DFT results

r²SCAN gives Na8SeS3 [Pm-3m] (remark: doubtful: it includes the strain energy of another functional's geometry) a Na2S–Na2Se mixing energy (Fm-3m endmembers as reference) of 3.153 meV/atom.